{"formula": "amorphous SiO2 with 4.1 OH/nm²", "case": "(cyclopentadienyl)tris(dimethylamido)hafnium adsorbed on a full inhibitor layer of bis(dimethylamino)dimethylsilane (bound by SiMe2(NMe2)2 + H* → SiC4H12N* + C2H7N; 2.1 per nm²), less one molecule per cell,, A = 1.45 nm² per cell", "xc": "rev-vdW-DF2//r²SCAN+rVV10", "remark": "not checked against measurements; one patch of a glass that a learned potential made; the reference layer relaxed to a lower form; the slab has a lower form", "non-dissociative adsorption energy (negative if bound) [eV]": -0.81}
{"formula": "hcp Ru(0001) / 7 atomic planes of Ta-terminated rock-salt TaN(111) / fcc Cu(111) junction", "case": "films in order from the bottom, supercell of 12/9/13 surface cells, strained ≤ 1.4% to match, close-packed rows of each film at 30° then 14° to those of the film below", "xc": "DFT-PBEsol", "remark": "the same calculation in r2SCAN missed its lab check; an idealized interface; a lower structure may exist", "work of adhesion of the interface between the lower Ru and the TaN layer [J/m2]": 6.02, "work of adhesion between the TaN and the upper Cu [J/m2]": 4.25}
{"formula": "a free-standing (010) film of 5 cation layers cut from polar orthorhombic (Pca21) HfO2", "case": "polar axis c, bare", "xc": "r²SCAN+rVV10", "remark": "this method missed its lab check; it may have no barrier to the lower form; only metastable", "(d_1,2 − d_bulk)/d_bulk for cation planes numbered from the face with higher E_vac [%]": -3.2, "(d_2,3 − d_bulk)/d_bulk for cation planes numbered from the face with higher E_vac [%]": 0.1, "(d_3,4 − d_bulk)/d_bulk for cation planes numbered from the face with higher E_vac [%]": 7.8, "(d_4,5 − d_bulk)/d_bulk for cation planes numbered from the face with higher E_vac [%]": -2.0}
{"formula": "Al2O3 on 4H-SiC(0001)", "case": "mean line of the regular C atoms inside the 4H-SiC in a stack", "xc": "r²SCAN ΔSCF on HSE06 geometries", "remark": "one small model of the interface", "C 1s binding energy relative to the 4H-SiC valence band maximum, calibrated to one measured line [eV]": 281.82}
{"formula": "Ni(111) with adsorbed cyclo-CH2CH2CH2CHCH", "xc": "rev-vdW-DF2", "nearest surface Ni distance from adsorbate C [Å]": 2.02, "maximum C-C bond length within the adsorbate [Å]": 1.54}
{"formula": "Al-covered Ru(0001) surface (atomic Al adlayer)", "case": "in-plane cell area 1.02 nm²", "xc": "r²SCAN+rVV10//rev-vdW-DF2", "remark": "not checked against measurements", "average formation energy per adsorbate at a coverage of 1.0 nm⁻², relative to bulk Al [eV]": -0.79, "average formation energy per adsorbate at a coverage of 9.8 nm⁻², relative to bulk Al [eV]": -1.19, "average formation energy per adsorbate at a coverage of 11.8 nm⁻², relative to bulk Al [eV]": -1.18, "average formation energy per adsorbate at a coverage of 13.8 nm⁻², relative to bulk Al [eV]": -1.16, "average formation energy per adsorbate at a coverage of 15.7 nm⁻², relative to bulk Al [eV]": -1.09}
{"formula": "macedonite (O3PbTi)", "case": "point defect F_i", "xc": "DFT-r2SCAN", "nearest-neighbour distance dNN of F (neighbour: Pb), charge +3 [Å]": 2.08, "nearest-neighbour distance dNN of F (neighbour: Ti), charge -1 [Å]": 2.12}
{"formula": "initially bare InP(110), after adsorbing 1.4 Cl per nm²", "case": "reaction HCl(g) → Cl(surface) + 1/2 H2(g), 1.47 nm² cell", "xc": "r²SCAN+rVV10", "remark": "this method missed its lab check on metals", "integral reaction energy at this coverage, averaged from zero coverage [eV]": -0.74}
{"formula": "amorphous Ga-Zn oxide (Ga:Zn = 1:2)", "case": "Zn atom (bonded to 3 O and 1 H; to 4 O without the defect; 1.76 Å from the defect) at interstitial H (charge -1; as H on metal; nearest metals Zn at 1.6 Å, Zn at 1.8 Å, Zn at 2.8 Å, Zn at 3.2 Å and Ga at 3.3 Å)", "xc": "LAK on r²SCAN geometries", "remark": "such values missed their lab check; a learned potential made the glass; usually not the lowest form at this charge; includes a lasting rearrangement of the glass; the sign means little, as η is near 1", "nuclear quadrupole coupling constant C_Q of ⁶⁷Zn [MHz]": -15.0}
{"formula": "Sc–Fe pair (neutral atoms, isolated)", "case": "classical trajectories on the repulsive branch of the lowest potential curve found, at the stated c.m. energy", "xc": "scalar-relativistic ωB97M-V", "remark": "not checked against measurements", "diffusion cross section at 100 eV [Å²]": 2.84, "diffusion cross section at 300 eV [Å²]": 1.78, "diffusion cross section at 1000 eV [Å²]": 0.985, "diffusion cross section at 3000 eV [Å²]": 0.486}
{"formula": "elementary step CHCO* + * → CH* + CO* on Mo(321)", "xc": "optB88-vdW//rev-vdW-DF2", "remark": "not checked against measurements", "reaction energy at infinite separation of the adsorbed species [eV]": -0.02}
{"formula": "gas-phase dissociative electron attachment e⁻ + SiMeEt → SiEt + CH3⁻", "xc": "CCSD(T)//ωB97X-D3(BJ)", "remark": "not checked against measurements", "0 K thermochemical limit for the reaction [eV]": 3.09}
{"formula": "rutile TiO2 with 4 Sc for Ti and 4 Sb for Ti in 8 formula units", "case": "lowest arrangement found, stress-free, space group Cmmm, the ideal rutile cell's axes a ≤ b", "xc": "DFT-PBEsol", "remark": "the same calculation in r2SCAN+rVV10 missed its lab check; undoped rutile TiO2 comes out much too soft", "soft TO mode frequency for E ∥ a [cm^-1]": 240, "frequency of the soft mode polarized along b [cm^-1]": 240, "soft TO mode frequency for E ∥ c [cm^-1]": 378, "ratio of the soft-mode dielectric strength to the ionic permittivity along a": 0.43, "soft-mode dielectric strength normalised to the sum over all polar phonons (E ∥ b)": 0.43, "c-axis soft-mode contribution normalized to the c-axis ionic dielectric constant": 0.94}
{"formula": "P on Si's site with added H near the interface of HfO2/SiO2 on Si0.75Ge0.25(001) strained to Si", "case": "3.1 Å into the Si0.75Ge0.25 from interface 1, the upper (001) face of Si0.75Ge0.25 against SiO2", "xc": "TASK", "remark": "one site in one model; one charge is only metastable; the passivant doesn't stay bonded at the defect; its depth differs with its charge; the same calculation in HSE06 missed its lab check", "E(+2/+1) − EV, with EV of Si0.75Ge0.25 [eV]": -0.07, "E(+1/0) − EV, with EV of Si0.75Ge0.25 [eV]": -0.75}
{"formula": "Si dangling bond with threefold C back-bonding near the nitrided SiO2/4H-SiC interfaces on the polar c-plane faces", "case": "0.7 Å into the 4H-SiC from interface 1, the Si face, (0001), of 4H-SiC against nitrided SiO2, total charge 0, reaction: Si-H + H′2 → Si-H′ + HH′", "xc": "DFT-r2SCAN", "remark": "one path at one site in one model; the same calculation in HSE06 missed its lab check", "barrier for the forward reaction [eV]": 2.43, "reverse activation energy [eV]": 2.43, "reaction energy [eV]": 0.00}
{"formula": "H-transfer step from adsorbed CHC(CF3)O to the Rh(211) surface, CHC(CF3)O* → CC(CF3)O* + H*", "xc": "optB88-vdW//rev-vdW-DF2", "remark": "the same calculation in rev-vdW-DF2 missed its lab check", "transition-state energy relative to the adsorbed reactant [eV]": 0.19}
{"formula": "substitutional B at the Zr site 4.3 Å below the Si-terminated ZrSi2(021) surface", "case": "axes c < a < b, B relaxes off the site", "xc": "rev-vdW-DF2", "remark": "this method missed its lab check on pure metals; metastable, as a structure with a displaced host atom lies lower", "ΔE_sub (B from BH3(g) − 3/2 H2(g), Zr to Zr(s)) [eV]": 4.02}
{"formula": "gaseous IrO(OH)", "case": "name: hydroxooxoiridium", "xc": "ωB97M-V//ωB97X-D3(BJ)", "ΔE_relax (cation, neutral geometry → cation geometry) [eV]": -0.07, "change in anion energy upon geometry optimization from the neutral structure [eV]": -0.67}
{"formula": "amorphous indium gallium zinc oxide with an atomic ratio of In:Ga:Zn = 1:1:2", "case": "metal with a share of the trapped electrons at interstitial H (charge -1; with two electrons trapped on metals)", "xc": "HSE06 on r²SCAN geometries", "remark": "such values missed their lab check, which had only other elements; a learned potential made the glass; some sites may ionize in a larger cell; some sites aren't minima in HSE06; most sites include a lasting rearrangement of the glass; most sites are probably less stable than at charge +1", "¹¹⁵In NMR quadrupolar coupling magnitude abs(C_Q), averaged over the 3 sites with 5 In–O bonds each [MHz]": 194}
{"formula": "Sn on In's site with added H near the interface of amorphous Al2O3 on bixbyite In2O3(001)", "case": "0.9 Å into the bixbyite In2O3 from interface 1", "xc": "DFT-HSE06", "remark": "one site in one model; a metastable level; the passivant doesn't stay bonded at the defect; its depth differs with its charge; this method missed its lab check", "ε(+1/0) relative to the valence band maximum of bixbyite In2O3 [eV]": 1.17}
{"formula": "a-In-Ga-O (cation ratio In:Ga = 1:1)", "case": "O atom (bonded to 1 In and 2 Ga; 2.89 Å from the defect) at interstitial H (charge +1; as a hydroxyl; nearest metals Ga at 2.3 Å, Ga at 2.3 Å, Ga at 2.5 Å, Ga at 2.9 Å and In at 3.2 Å)", "xc": "DFT-r2SCAN", "remark": "such values missed their lab check; a learned potential made the glass", "oxygen-17 quadrupolar coupling C_Q [MHz]": 5.42, "EFG asymmetry parameter η": 0.87}
{"formula": "SiBrCl/t-WSi2(112) (Si-terminated)", "xc": "rev-vdW-DF2", "shortest Si-Si bond length at the adsorbate/surface interface [Å]": 2.28, "nearest surface W distance from adsorbate Si [Å]": 2.54, "Cl–Si bond length in the adsorbate [Å]": 2.09, "Si–Br bond length in the adsorbate [Å]": 2.27}
{"formula": "Si(110), with one H on each top Si atom", "case": "etch step (*Si)(*SiH)2SiF + HF(g) + HF(g) → (*SiH)2SiF2 + *SiH + HF(g) (HF breaking the Si-Si back bond, with a second HF as the proton's relay), 1.25 nm² cell", "xc": "rev-vdW-DF2//r²SCAN+rVV10", "remark": "not checked against measurements", "co-adsorption energy of the two reactant molecules (negative if bound) [eV]": -0.68, "overall reaction energy (isolated reactants to isolated products) [eV]": -0.89, "reaction energy from separated reactants to adsorbed products [eV]": -1.13, "desorption energy E_des of the volatile product [eV]": 0.24}
{"formula": "the gas-phase dissociative ionization e⁻ + CoOCl2 → CoCl2 + O⁺ + 2 e⁻", "xc": "ωB97M-V//ωB97X-D3(BJ)", "remark": "not checked against measurements; unsure, as CCSD(T) disagrees", "0 K thermochemical limit for the reaction [eV]": 15.08}